Simulation summary

Compound & Symmetry & Case & Method & Remark & Result \\
\hline
beta-MgPd$_3$ & #221 & - & RPBE & not checked against measurements & ballistic-limit conductance per cross-sectional area, current crossing the (001) plane 0.852 ×10¹⁵ S/m²; ballistic-limit conductance per cross-sectional area, current crossing the (110) plane 0.895 ×10¹⁵ S/m²; ballistic-limit conductance per cross-sectional area, current crossing the (111) plane 0.902 ×10¹⁵ S/m²; average Sharvin conductance per unit area over all plane orientations 0.884 ×10¹⁵ S/m² \\
orthorhombic tungsten ditelluride & - & r2SCAN-optimized geometry with lattice parameters a < b < c & LAK & without dispersion, so weakly bound layers or chains may lie too far apart; its Fermi surface is small, so slight doping could change this greatly & ballistic-limit conductance per cross-sectional area, current crossing the (001) plane 0.0130 ×10¹⁵ S/m²; ballistic-limit conductance per cross-sectional area, current crossing the (100) plane 0.0354 ×10¹⁵ S/m²; ballistic-limit conductance per cross-sectional area, current crossing the (010) plane 0.0371 ×10¹⁵ S/m²; ballistic-limit conductance per cross-sectional area, current crossing the (110) plane 0.0357 ×10¹⁵ S/m²; ballistic-limit conductance per cross-sectional area, current crossing the (101) plane 0.0347 ×10¹⁵ S/m²; ballistic-limit conductance per cross-sectional area, current crossing the (011) plane 0.0346 ×10¹⁵ S/m² \\
Li$_2$PdAl & #216 & - & r2SCAN meta-GGA & not checked against measurements & ballistic-limit conductance per cross-sectional area, current crossing the (001) plane 0.936 ×10¹⁵ S/m²; ballistic-limit conductance per cross-sectional area, current crossing the (110) plane 0.887 ×10¹⁵ S/m²; ballistic-limit conductance per cross-sectional area, current crossing the (111) plane 0.906 ×10¹⁵ S/m²; average Sharvin conductance per unit area over all plane orientations 0.909 ×10¹⁵ S/m² \\
LaNi2Si & R-3m & - & HSE06 hybrid DFT & not checked against measurements & ballistic-limit conductance per cross-sectional area, current crossing the (0001) plane 0.368 ×10¹⁵ S/m²; ballistic-limit conductance per cross-sectional area, current crossing the (10$\bar{1}$0) plane 0.735 ×10¹⁵ S/m²; ballistic-limit conductance per cross-sectional area, current crossing the (11$\bar{2}$0) plane 0.718 ×10¹⁵ S/m²; ballistic-limit conductance per cross-sectional area, current crossing the (10$\bar{1}$1) plane 0.735 ×10¹⁵ S/m²; average Sharvin conductance per unit area over all plane orientations 0.639 ×10¹⁵ S/m² \\
La$_7$Ni$_{16}$ & #121 & geometry optimized at the r²SCAN level & DFT (PBEsol) & - & ballistic-limit conductance per cross-sectional area, current crossing the (001) plane 0.220 ×10¹⁵ S/m²; ballistic-limit conductance per cross-sectional area, current crossing the (100) plane 0.219 ×10¹⁵ S/m²; ballistic-limit conductance per cross-sectional area, current crossing the (110) plane 0.225 ×10¹⁵ S/m²; ballistic-limit conductance per cross-sectional area, current crossing the (101) plane 0.228 ×10¹⁵ S/m²; ballistic-limit conductance per cross-sectional area, current crossing the (111) plane 0.229 ×10¹⁵ S/m² \\
MgAl$_2$ & #141 & - & RPBE & not checked against measurements & ballistic-limit conductance per cross-sectional area, current crossing the (001) plane 0.923 ×10¹⁵ S/m²; ballistic-limit conductance per cross-sectional area, current crossing the (100) plane 0.993 ×10¹⁵ S/m²; ballistic-limit conductance per cross-sectional area, current crossing the (110) plane 1.03 ×10¹⁵ S/m²; ballistic-limit conductance per cross-sectional area, current crossing the (101) plane 0.991 ×10¹⁵ S/m²; ballistic-limit conductance per cross-sectional area, current crossing the (111) plane 1.03 ×10¹⁵ S/m²; average Sharvin conductance per unit area over all plane orientations 0.984 ×10¹⁵ S/m² \\
LuNiBC & P4/nmm & r2SCAN structure & HSE06 hybrid DFT & - & ballistic-limit conductance per cross-sectional area, current crossing the (001) plane 0.326 ×10¹⁵ S/m²; ballistic-limit conductance per cross-sectional area, current crossing the (100) plane 0.304 ×10¹⁵ S/m²; ballistic-limit conductance per cross-sectional area, current crossing the (110) plane 0.328 ×10¹⁵ S/m²; ballistic-limit conductance per cross-sectional area, current crossing the (101) plane 0.312 ×10¹⁵ S/m²; ballistic-limit conductance per cross-sectional area, current crossing the (111) plane 0.329 ×10¹⁵ S/m² \\
MnP-type iridium monosilicide & - & - & r2SCAN meta-GGA & not checked against measurements; the lattice has imaginary phonons at 295 K in one or more functionals & ballistic-limit conductance per cross-sectional area, current crossing the (111) plane 0.577 ×10¹⁵ S/m²; average Sharvin conductance per unit area over all plane orientations 0.444 ×10¹⁵ S/m² \\
B19 WIr & #51 & - & TASK & not checked against measurements & ballistic-limit conductance per cross-sectional area, current crossing the (111) plane 1.04 ×10¹⁵ S/m²; average Sharvin conductance per unit area over all plane orientations 1.00 ×10¹⁵ S/m² \\
B2 AgZn & - & - & RPBE & not checked against measurements & ballistic-limit conductance per cross-sectional area, current crossing the (001) plane 0.886 ×10¹⁵ S/m²; ballistic-limit conductance per cross-sectional area, current crossing the (110) plane 0.863 ×10¹⁵ S/m²; ballistic-limit conductance per cross-sectional area, current crossing the (111) plane 0.914 ×10¹⁵ S/m²; average Sharvin conductance per unit area over all plane orientations 0.884 ×10¹⁵ S/m² \\
Pd$_3$B & #62 & geometry optimized at the r²SCAN level, axis convention c < a < b & DFT (PBEsol) & - & ballistic-limit conductance per cross-sectional area, current crossing the (111) plane 0.569 ×10¹⁵ S/m² \\
Ba$_4$Bi$_3$ & #220 & geometry optimized at the r²SCAN level & DFT (PBEsol) & without dispersion, so weakly bound layers or chains may lie too far apart & ballistic-limit conductance per cross-sectional area, current crossing the (001) plane 0.169 ×10¹⁵ S/m²; ballistic-limit conductance per cross-sectional area, current crossing the (110) plane 0.164 ×10¹⁵ S/m²; ballistic-limit conductance per cross-sectional area, current crossing the (111) plane 0.165 ×10¹⁵ S/m² \\